Computed values

PBE+D3 gives zinc-blende AlP (F-43m) an atomic volume of 21 Å^3/atom. GGA-PBEsol gives MgZnS2 (R-3m) an atomic volume of 17 Å^3/atom.